DFT results

Within PBEsol+SOC, AgCu in Pm-3m (on the lattice of PdCu) is found to have a mean density of states in a window of roughly ±0.2 eV centred on E_F of 0.292 states/eV per atom.
Ti3W5 in No. 5 was studied in rSCAN, where its mean density of states in a window of roughly ±0.2 eV centred on E_F equals 0.928 states/eV per atom.
Within LDA, Hf2ZnN in P63/mmc (at 1.5 GPa) is found to have a mean density of states in a window of roughly ±0.2 eV centred on E_F of 0.409 states/eV per atom.
Sr2AuNi2 in Immm was studied in LAK, where its mean density of states in a window of roughly ±0.2 eV centred on E_F equals 0.508 states/eV per atom.
Within AM05, hexagonal close-packed ruthenium metal (+2% uniaxial strain along [1-100], other dimensions held) is found to have a mean density of states in a window of roughly ±0.2 eV centred on E_F of 0.788 states/eV per atom, a mean Fermi velocity ⟨v_F⟩ of 6.571 10⁵ m/s, a strain energy of 9.964 meV atom⁻¹ and a stress along the uniaxial loading direction (positive for tension) of 12.00 GPa.
TiPdP in No. 189 (on the lattice of ScPdP) was studied in vdW-DF2, where its mean density of states in a window of roughly ±0.2 eV centred on E_F equals 1.128 states/eV per atom.
Mg4Al in Immm was studied in LDA, where its mean density of states in a window of roughly ±0.2 eV centred on E_F equals 0.395 states/eV per atom.
Within MS2, Ti2AlC in No. 166 is found to have a mean density of states in a window of roughly ±0.2 eV centred on E_F of 0.335 states/eV per atom, a mean Fermi velocity ⟨v_F⟩ of 4.221 10⁵ m/s and an energy relative to the P63/mmc phase of 43.78 meV atom⁻¹.
Pt2CdB in No. 164 was studied in r2SCAN (remark: doubtful: it relaxed to a cell whose proportions differ from the given one's by over 8%), where its mean density of states in a window of roughly ±0.2 eV centred on E_F equals 0.366 states/eV per atom, its mean Fermi velocity ⟨v_F⟩ equals 6.134 10⁵ m/s, its C11 equals 134.1 GPa, its C12 equals 150.3 GPa, its C13 equals 151.3 GPa and its C33 equals 219.5 GPa.
Within PBEsol, Co2In2Ge in P-3m1 is found to have a mean density of states in a window of roughly ±0.2 eV centred on E_F of 0.725 states/eV per atom, a shear modulus (VRH average) of 59.94 GPa, an E_VRH of 156.2 GPa, a C11 of 210.7 GPa, a C12 of 112.5 GPa and a C13 of 94.37 GPa.
Within HSE06, SrMgZnSi2 in No. 119 (on the lattice of SrAgZnSi2) is found to have a mean density of states in a window of roughly ±0.2 eV centred on E_F of 0.124 states/eV per atom.
TiIn3N4 in No. 6 was studied in LDA, where its mean density of states in a window of roughly ±0.2 eV centred on E_F equals 0.466 states/eV per atom.
Within HSE06, CuGeAsTe in No. 160 is found to have a mean density of states in a window of roughly ±0.2 eV centred on E_F of 0.174 states/eV per atom and a mean Fermi velocity ⟨v_F⟩ of 4.483 10⁵ m/s.
Ta2NbAsN2 in No. 38 was studied in LDA (VWN), where its mean density of states in a window of roughly ±0.2 eV centred on E_F equals 0.089 states/eV per atom.
hexagonal yttrium disilicide was studied in LDA, where its mean density of states in a window of roughly ±0.2 eV centred on E_F equals 0.603 states/eV per atom and its mean Fermi velocity ⟨v_F⟩ equals 6.516 10⁵ m/s.
Heusler HfPd2Sn in Fm-3m was studied in BEEF-vdW, where its mean density of states in a window of roughly ±0.2 eV centred on E_F equals 0.413 states/eV per atom, its mean Fermi velocity ⟨v_F⟩ equals 5.106 10⁵ m/s, its C11 equals 139.3 GPa, its C12 equals 141.9 GPa and its C44 equals 65.17 GPa.
ZrTiZn in No. 129 (on the lattice of ZrTiCu) was studied in r2SCAN+SOC, where its mean density of states in a window of roughly ±0.2 eV centred on E_F equals 0.998 states/eV per atom.
Within PBEsol, LiIrBi2O6 in R3 (-1.2% biaxial strain in the (11-20) plane) is found to have a mean density of states in a window of roughly ±0.2 eV centred on E_F of 0.469 states/eV per atom, a strain energy of 1.341 meV atom⁻¹ and an average of the two in-plane principal stresses (tension taken as positive) of -1.379 GPa.
MgNiCu in No. 74 was studied in PBEsol, where its mean density of states in a window of roughly ±0.2 eV centred on E_F equals 0.565 states/eV per atom, its shear modulus (VRH average) equals 55.35 GPa, its E_VRH equals 144.2 GPa, its polarization-averaged intraband plasma energy equals 5.124 eV, its ρ_0λ averaged over transport directions equals 9.597 10⁻¹⁶ Ω m² and its Poisson's ratio (Hill) equals 0.303.
TaAu5 in No. 12 was studied in optB86b-vdW, where its mean density of states in a window of roughly ±0.2 eV centred on E_F equals 0.398 states/eV per atom.
TaVN2 in No. 51 was studied in HSE12+SOC, where its mean density of states in a window of roughly ±0.2 eV centred on E_F equals 0.144 states/eV per atom.
Within PBEsol+SOC, Mo2GeSn in No. 166 is found to have a mean density of states in a window of roughly ±0.2 eV centred on E_F of 0.828 states/eV per atom.
Within PBEsol, TiTaSi in No. 129 is found to have a mean density of states in a window of roughly ±0.2 eV centred on E_F of 0.547 states/eV per atom.
Within HSE06, CaY2InS in No. 123 is found to have a mean density of states in a window of roughly ±0.2 eV centred on E_F of 0.395 states/eV per atom, a shear modulus (VRH average) of 38.05 GPa, an E_VRH of 93.66 GPa, a C11 of 158.4 GPa, a C12 of 17.66 GPa and a C13 of 11.48 GPa.
MgAl5 in No. 1 was studied in AM05, where its mean density of states in a window of roughly ±0.2 eV centred on E_F equals 0.400 states/eV per atom.
Within MS2, Sc2Ag3 in No. 139 (at 10 GPa) is found to have a mean density of states in a window of roughly ±0.2 eV centred on E_F of 0.576 states/eV per atom.
WReS4 in P-6m2 was studied in rVV10, where its mean density of states in a window of roughly ±0.2 eV centred on E_F equals 0.651 states/eV per atom.
Sn2SiGe2 in R3m was studied in HISS, where its mean density of states in a window of roughly ±0.2 eV centred on E_F equals 0.028 states/eV per atom.
Co5As in No. 65 was studied in HSE06 (remark: doubtful: the cell isn't fully relaxed), where its mean density of states in a window of roughly ±0.2 eV centred on E_F equals 0.282 states/eV per atom, its spin polarization around the Fermi energy equals -17.67 % and its maximum local spin moment equals 2.164 μB.
Ti3Ru4Cu in No. 166 was studied in OFR2, where its mean density of states in a window of roughly ±0.2 eV centred on E_F equals 0.689 states/eV per atom.
Within PBEsol, CdPb4S2Se3 in No. 44 (on the lattice of CdHg4S2Se3) is found to have a mean density of states in a window of roughly ±0.2 eV centred on E_F of 0.159 states/eV per atom.
Within LDA, ZrPdGe in No. 186 is found to have a mean density of states in a window of roughly ±0.2 eV centred on E_F of 0.290 states/eV per atom.